Computed values

r2SCAN+rVV10 gives a free-standing (111) film of 5 cation layers cut from non-polar orthorhombic (Pbcn) Hf0.5Zr0.5O2 (indexed on a 4.9 × 5.7 × 5.2 Å cell, Hf and Zr in alternate planes, in-plane lattice relaxed, with areas as cut, bare) (remark: not checked against measurements; the film left that phase as it relaxed, and what it became depends on the search) a minimum principal in-plane strain vs. the bulk lattice (tensile > 0) of -15.06 %, a larger principal in-plane strain with respect to bulk, tensile positive of -5.45 % and a ΔE_relax for the in-plane lattice, positive when relaxing lowers the energy of 205.8 meV per cation.